DFT results

We ran GGA-PBEsol on Zn2Cd2SSe2Te (Amm2) and found that its average electron effective mass is 0.07 m₀.
We ran r2SCAN meta-GGA on gamma-Ge$_{3}$N$_{4}$ (Fd-3m, No. 227) (-0.8% biaxial strain in the (110) plane) and found that its average electron effective mass is 0.35 m₀.
When NiZnC4N4 (P42/mcm) (at 3 GPa) is calculated with SCAN+rVV10, the average electron effective mass is 1.59 m₀.
When rhombohedral Mo$_{3}$S$_{5}$Se (R3, No. 146) is calculated with r²SCAN+rVV10, the average electron effective mass is 0.69 m₀.
When orthorhombic Al$_{5}$Sb$_{3}$Se$_{3}$ (Pmm2, No. 25) (+0.8% uniaxial strain along [010]) is calculated with r²SCAN+D4, the average electron effective mass is 0.25 m₀.
When SnSi2O6 (C222) (-1.2% biaxial strain in the (001) plane) is calculated with mBJ, the average electron effective mass is 0.84 m₀.
We ran r²SCAN+rVV10 on orthorhombic SnPbSSe (Pmm2, No. 25) and found that its average electron effective mass is 0.22 m₀.
We ran r2SCAN meta-GGA on monoclinic BeAs$_{2}$ (beryllium arsenide) (C2/c, No. 15) (at 16 GPa) (remark: doubtful) and found that its average electron effective mass is 0.36 m₀.
When triclinic C$_{20}$H$_{14}$MnS$_{10}$ (P-1, No. 2) is calculated with HSE06 hybrid DFT (remark: doubtful: the gap is so narrow that the bands may be inverted), the average electron effective mass is 0.59 m₀.
When C2H2Cl4 (P21/c) is calculated with HISS (remark: doubtful), the average electron effective mass is 1.37 m₀.
When triclinic C$_{8}$H$_{9}$NOS (P-1, No. 2) (at 3 GPa) is calculated with SCAN+rVV10 (remark: doubtful), the average electron effective mass is 2.80 m₀.
When cubic MgPo (F-43m, No. 216) is calculated with GGA-PBEsol, the average electron effective mass is 0.08 m₀.
We ran HSE06 hybrid DFT on tetragonal Sr$_{2}$CdO$_{3}$ (strontium cadmium oxide) (I4/mmm, No. 139) and found that its average electron effective mass is 0.34 m₀.
When tetragonal Y$_{2}$SiWO$_{8}$ (I-4, No. 82) is calculated with mBJ, the average electron effective mass is 2.38 m₀.
We ran rev-vdW-DF2 on monoclinic O (C2/m, No. 12) (at 1.5 GPa) (remark: doubtful) and found that its average electron effective mass is 1.24 m₀.
We ran GGA-PBEsol on trigonal CoPtF$_{6}$ (cobalt platinum fluoride) (P-31c, No. 163) (remark: doubtful: the gap is so narrow that the bands may be inverted) and found that its average electron effective mass is 2.17 m₀.